Computed values

At the DFT (PBEsol) level, SiGe(10-10) [P63mc, No. 186] (H-capped slab of thickness 13.6 Å) shows a surface energy γ relative to the bulk crystal and gas-phase H2 of 0.240 J/m².
At the DFT (PBE) level, Ge4Si(100) [C2/m, No. 12] (H-capped slab of thickness 11.6 Å) shows a surface energy γ relative to the bulk crystal and gas-phase H2 of 0.416 J/m².
At the PET-MAD-S 1.6 (machine-learned potential) level, the (111) surface of cubic diamond (carbon) (H-capped slab of thickness 14.4 Å) shows a surface energy γ relative to the bulk crystal and gas-phase H2 of -0.774 J/m².
According to optB88-vdW, zinc-blende SnGe(110) (H-capped slab of thickness 4.4 Å) (remark: doubtful: it includes the strain energy of another functional's geometry) has a surface energy γ relative to the bulk crystal and gas-phase H2 of 0.486 J/m².
According to DFT (PBE), R8 germanium(11-20) [R-3, No. 148] (H-capped slab of thickness 6.2 Å) (remark: doubtful: it includes the strain energy of another functional's geometry) has a surface energy γ relative to the bulk crystal and gas-phase H2 of 0.513 J/m².
According to RPBE+D3, 4H-carborundum(10-10) [P63mc, No. 186] (H-capped slab of thickness 5.3 Å) (remark: doubtful: it includes the strain energy of another functional's geometry) has a surface energy γ relative to the bulk crystal and gas-phase H2 of 0.193 J/m².
According to DFT (PBEsol), SnSi2Ge3(100) [I-4m2, No. 119] (H-capped slab of thickness 4.0 Å) has a surface energy γ relative to the bulk crystal and gas-phase H2 of 0.288 J/m².
At the WC level, zinc-blende tin monocarbide(110) (H-capped slab of thickness 8.9 Å) (remark: doubtful: it includes the strain energy of another functional's geometry) shows a surface energy γ relative to the bulk crystal and gas-phase H2 of -0.301 J/m².
According to DFT (PBEsol), the (110) surface of Ge3Si [C2/m] (11.4 Å film, hydrogen-capped) has a surface energy γ relative to the bulk crystal and gas-phase H2 of 0.359 J/m².
According to DFT (PBEsol), the (10-10) surface of hexagonal diamond Si [P63/mmc] (10.0 Å film, hydrogen-capped) has a surface energy γ relative to the bulk crystal and gas-phase H2 of 0.189 J/m².
According to DFT-LDA, SnSiGe2(001) [C2/m, No. 12] (H-capped slab of thickness 14.2 Å) (remark: doubtful: it includes the strain energy of another functional's geometry) has a surface energy γ relative to the bulk crystal and gas-phase H2 of 0.412 J/m².
According to PET-MAD-S 1.6 (machine-learned potential), Si3GeSn2(100) [Imm2, No. 44] (H-capped slab of thickness 4.1 Å) has a surface energy γ relative to the bulk crystal and gas-phase H2 of 0.346 J/m².
According to PET-OMAD-S (machine-learned potential), the (110) surface of gray tin (elemental tin) (H-capped slab of thickness 9.2 Å) has a surface energy γ relative to the bulk crystal and gas-phase H2 of 0.497 J/m².
According to SevenNet-l3i5 (machine-learned potential), the (11-20) surface of tin germanide SnGe3 [R3m, No. 160] (H-capped slab of thickness 6.3 Å) has a surface energy γ relative to the bulk crystal and gas-phase H2 of 0.536 J/m².
At the DFT (PBEsol) level, GeSi3(100) [C2/m, No. 12] (H-capped slab of thickness 6.3 Å) shows a surface energy γ relative to the bulk crystal and gas-phase H2 of 0.226 J/m².
At the LAK level, the (11-20) surface of tin silicide SnSi3 [P3m1, No. 156] (H-capped slab of thickness 8.0 Å) (remark: doubtful: it includes the strain energy of another functional's geometry) shows a surface energy γ relative to the bulk crystal and gas-phase H2 of -0.029 J/m².
At the DFT (PBEsol) level, Ge2Si(100) [Imma, No. 74] (H-capped slab of thickness 4.0 Å) shows a surface energy γ relative to the bulk crystal and gas-phase H2 of 0.284 J/m².
At the SevenNet-l3i5 (machine-learned potential) level, SiSn(110) [F-43m, No. 216] (H-capped slab of thickness 6.4 Å) shows a surface energy γ relative to the bulk crystal and gas-phase H2 of 0.535 J/m².
At the BLYP level, Sn2SiGe3(11-20) [P3m1, No. 156] (H-capped slab of thickness 8.4 Å) (remark: doubtful: it includes the strain energy of another functional's geometry) shows a surface energy γ relative to the bulk crystal and gas-phase H2 of 0.267 J/m².
At the DFT-LDA level, the (100) surface of tin silicide SnSi5 [I-4m2, No. 119] (H-capped slab of thickness 7.9 Å) (remark: doubtful: it includes the strain energy of another functional's geometry) shows a surface energy γ relative to the bulk crystal and gas-phase H2 of 0.055 J/m².